PBE0-D3(BJ) on r2SCAN+rVV10 geometries predicts that the reaction Si-Si + CH3OH → Si-OCH3 + H-Si of one molecule with one Si-Si bond in hydrogenated amorphous silicon carbide (SiC:H) with 42% H (modelled as Si40C44H60) (mean over 3 typical bonds) (remark: barely checked against measurements; the glass is a bond-switching model; probably about 0.2 eV too low, to judge by coupled cluster on molecules; many such bonds gave no path) has a transition-state energy (relative to the free gas and the empty glass) of 2.74 eV and an activation barrier (from the molecule's lowest state beside the bond) of 1.74 eV.

RPBE//r2SCAN+rVV10 predicts that the reaction Pt(MeCp)Me3 → C9H15Pt* + H* (dissociative adsorption) on Pt(111) clean surface (periodic surface cell, 1.07 nm²) (remark: r2SCAN+rVV10 missed its lab check on barriers; its electronic state is in doubt) has a transition-state energy (relative to the separated reactants) of 1.34 eV and a reverse barrier of 0.79 eV.